Simulation summary

DFT-PBEsol gives Ga$_{8}$C$_{4}$S$_{2}$TeSe in Imm2 a density of states within about 0.4 eV of the Fermi energy of 0.270 states/eV per atom.